DFT results

Formula, Space group, Functional, ΔHf [eV/atom]
potassium fluoride K2F3, I4/mmm, r2SCAN+rVV10, -2.41
SnBH3S, P3m1, r2SCAN+rVV10, -0.09
lithium barium indium phosphide LiBaIn2P3, P63/mmc, r2SCAN, -0.59
NaTe2O6, C2/m, PBEsol, -1.15
ZrICl, C2/m, r2SCAN+rVV10, -1.52
copper gallium germanide Cu3Ga4Ge, I4/mcm, r2SCAN, 0.15
ordered Hf0.5Zr0.5Se1.5S1.5, Pm, r2SCAN+rVV10, -1.33
Cs4BeSb2, R-3m, r2SCAN+rVV10, -0.52
NaSrSb, P-62m, PBE, -0.84
TaMoRe2 intermetallic, Fm-3m, r2SCAN, -0.18
InZrS2, P63/mmc, r2SCAN, -1.32
LiAc2O2(PO4), P2/c, r2SCAN+rVV10, -3.24
SrPdO2, P4/mmm, PBEsol, -1.68
ordered Ba0.25Sr0.75Cu2O4, Cmmm, r2SCAN, -1.44
SrPO3F, P21/c, r2SCAN, -3.08
cesium platinum silicide CsPt4Si4, I422, r2SCAN, -0.66
AgNO3·H2O, C2, r2SCAN+D4, -0.58
RhTe2, C2/m, r2SCAN+rVV10, -0.48
RbCd2Bi2 intermetallic, I4/mmm, r2SCAN+rVV10, -0.26
scandium magnesium germanide ScMgGe, Pnma, r2SCAN, -0.61
In2Ni3Se2 shandite, -, r2SCAN+rVV10, -0.37
ZnCN2, R3m, HSE06, -0.02
ZrNiP8, P-31c, r2SCAN, -0.42
Li3Ge4Cl11, C2, r2SCAN+D4, -1.28
lithium cobalt germanide Li3Co2Ge2, R-3m, r2SCAN, -0.24
Zr2Hf2B2Cl3, P-3m1, r2SCAN+rVV10, -1.39
BePbSiO4, Cc, r2SCAN, -2.55
CuLuPbSe2S, Pnma, r2SCAN, -1.18
CaSiN2, I-42d, PBEsol, -1.35
K4CdBi2 intermetallic, R-3m, r2SCAN+rVV10, -0.46
scandium molybdenum oxide ScMoO4, C2/m, r2SCAN+rVV10, -2.86
HgB2S4, P-1, r2SCAN, -0.39